DFT results

At the LDA level, ZnAgPd2 [Fm-3m, no. 225] shows a density of electronic states g(E) within roughly 0.2 eV on either side of the Fermi level of 0.185 states/eV per atom and a ⟨vF⟩ of 9.600 10⁵ m/s. At the PET-MAD-S 1.6 (machine-learned potential) level, PdKRb2Cl4F2 [C2/m, no. 12] (remark: doubtful: the cell and its end members may not have kept one structure) shows a mixing energy relative to Rb2KPdF6 and Rb2KPdCl6 in the I4/m structure of -4.737 meV per atom. At the r²SCAN level, face-centered cubic Pt ((111) plane strained biaxially by +2.25%) shows a calculated band gap Eg of 0.00 eV. Experiment gives unstrained Pt (Fm-3m) a band gap of 0 eV (a metal, no gap). According to GGA-PBEsol, AgAuZr2 [Pmmm, no. 47] has a calculated band gap Eg of 0.00 eV.